crystal; case; theory; remark; mean bond length ⟨r⟩ of the stretching bonds [Å]
low-cristobalite SiO₂(101) (single-silanol coverage: 4.9 nm⁻²); band of the symmetric Si-C stretch of CH3 bonded to Si (one mode per cell) at the reacting site after the step O-H* + SiMe3(NEt2) → O-SiMe2(NEt2)* + CH4, 1.6 nm² surface cell; DFT-PBEsol; the product may have lower forms; 1.859
Ru(0001), with a quarter layer of O in hcp hollows (2×2); band of the symmetric C-H stretch of CH3 bonded to N (6 modes per cell) at the reacting site after the step Ti(NMe2)4 → Ti(NMe2)3* + NMe2*, 1.0 nm² cell; DFT-PBEsol; the product may have lower forms; 1.113